Simulation summary

PBEsol gives Na_Ti in Ni3Sn-type Ti3In (1 of 18 replaced) a ΔE_sub of 2.0 eV.
r2SCAN predicts that the (010) surface of MgCd2Hg2Te5 (Imm2) (9.2 Å film) has a valence band maximum below the vacuum level of 5.4 eV.
PBEsol+DMFT gives Y4RuIr2 (R-3m) a highest long-lived on-site d-electron moment in the paramagnetic (PM) phase of 0.070 Bohr magnetons, a maximum instantaneous local moment of a d shell of 1.444 Bohr magnetons and a m*/m_band of 1.034.
r2SCAN+rVV10 gives a neutral Ir vacancy in CaMg4Ir (Pmma) (24-atom cell) a mean density of states in a window of roughly ±0.4 eV centred on E_F of 0.509 states/eV per atom.
HSE06 predicts that SrZn (001) (Pnma) (thickness t = 15.5 Å) has a workfunction of 2.7 eV.
PBEsol gives BaAg2SiSe2Te2 (110) (Fmm2) (thickness t = 3.6 Å) a valence band maximum below the vacuum level of 5.3 eV.
HSE06 gives Mg2ZnCdTeSe3 (Cm) a calculated bandgap energy of 2.0 eV.
r2SCAN predicts that Rb2N3I (100) (P4/mbm) (thickness t = 9.3 Å) has an EA of 0.9 eV.
PBEsol predicts that TaCu2Al (P4mm) has a mean density of states in a window of roughly ±0.2 eV centred on E_F of 0.362 states/eV per atom, a ⟨v_F⟩ of 5.948 10⁵ m/s, a G_VRH of 71.61 GPa, a modulus of elasticity (Hill average) of 187.8 GPa, a c11 of 263.9 GPa and a c12 of 106.7 GPa.
PBEsol predicts that Ca2N2I (C2/c) has an atomic volume of 19 Å^3/atom.
LDA gives a (110) thin film of WIr2Ga (roughly 10 angstroms thick) a workfunction of 5.1 eV.
r2SCAN predicts that Ba3FeRuO8 (R3m) has an atomic volume of 16 Å^3/atom.
LDA gives Pt3S4Te2 (C2/m) a calculated energy of the lowest unoccupied state relative to the highest occupied state of 0.089 eV.
HSE06 gives the (001) surface of Ta3Ga2N (P4132) (5.2 Å film) a mean density of states in a window of roughly ±0.2 eV centred on E_F of 0.425 states/eV per atom.
r2SCAN+SOC gives Ta substituting for Sn in CoSn2 (I4/mcm) (1 in 16) a mean density of states in a window of roughly ±0.4 eV centred on E_F of 0.506 states/eV per atom.
vdW-DF-cx predicts that V3Fe4Ga (Pmmm) has a mean density of states in a window of roughly ±0.4 eV centred on E_F of 1.136 states/eV per atom, a DOS spin polarization near E_F of 27.99 % and a max. atomic spin moment m_s of 1.471 Bohr magnetons.
r2SCAN+SOC gives Sc4IrNi2 (R-3m) a mean density of states in a window of roughly ±0.4 eV centred on E_F of 0.532 states/eV per atom.
HSE06 predicts that rock salt LaN has a calculated bandgap energy of 0.7 eV.
HSE06 predicts that HfMoN (P3m1) has a mean density of states in a window of roughly ±0.4 eV centred on E_F of 0.271 states/eV per atom.
MACE-MPA-0 (machine-learned potential) gives Fe2CoNi3 (P-3m1) a G_VRH of 81.18 GPa, a modulus of elasticity (Hill average) of 212.7 GPa, a c11 of 311.3 GPa, a c12 of 126.0 GPa, a c13 of 107.9 GPa and a c33 of 374.0 GPa.
HSE06 predicts that In_Pb in Rb4PbBr6 (R-3c) (1 of 4 replaced) has an a-axis length of 13.49 Å, a c-axis lattice parameter of 16.65 Å, a ⟨d⟩ from the doped site to its 6 NNs of 2.932 Å and a volume change per atom of -0.692 %.
HSE06 predicts that neutral v_W (next to 3 C and 3 N) in TiWCN (P3) (36-atom host supercell, chemical potentials taken from the elemental phases) (remark: doubtful: it includes the strain energy of another functional's geometry) has an E_form of 6.5 eV.
LDA gives a 2D sheet of ordered AuBr0.5I0.5 (P4_2cm) (thickness of 2 layers) (remark: doubtful) an EA of 3.3 eV.
PET-OMAD-S (machine-learned potential) predicts that Ta_Ti in Ti3Ni2Au3 (P-62m) (1 of 9 replaced) has a ΔE_sub of 0.8 eV.